Simulation summary

Compound, Symmetry, Method, States at the Fermi level [per eV per atom]
PbCdLi2, "F-43m, #216", DFT (r2SCAN), 0.11
InZnHf2, "P4/mmm, #123", DFT (r2SCAN), 0.69
Ta2W3Mo2, C2/m, DFT (r2SCAN), 0.44
Bi2Y3As, "P-3m1, #164", r2SCAN+rVV10, 0.13
GaRu3Mo2, "P4/mmm, #123", DFT (r2SCAN), 0.83
Bi2RhBa5, "Pbam, #55", r2SCAN+rVV10, 0.20
Al2ZnAu2, "Pmmn, #59", DFT (r2SCAN), 0.25
Sc4MgAg3, Pmmm, DFT (r2SCAN), 0.79
VTi2Sc, "P4/mmm, #123", DFT (r2SCAN), 0.80
Ca3In8, C2/m, DFT (r2SCAN), 0.44
Ta2VRu5, Pbam, DFT (r2SCAN), 0.35
Fe2GaSi, P4/mmm, DFT (r2SCAN), 0.71